First-principles data

Within DFT (r2SCAN), Au_Pd in tetragonal Ta3Pd2 in I4/mmm, No. 139 (5.56% Au doping) is found to have a lattice constant a of 3.282 Å, a lattice constant c of 15.54 Å, a mean distance from the doped site to its 14 nearest neighbours of 2.974 Å and a change in volume per atom of 0.312 %. trigonal Al2InB3P3Sb3 in P31m, No. 157 was studied in DFT (PBEsol), where its Vickers hardness (empirical estimate) equals 8.247 GPa, its longitudinal speed of sound in a polycrystal equals 5.905 km/s, its transverse speed of sound in a polycrystal equals 3.459 km/s and its elastic Debye temperature equals 420.7 K.